Ta2CCl2 (P63/mmc)
functional: r2SCAN+rVV10
formation energy from the elements: -1.07 eV/atom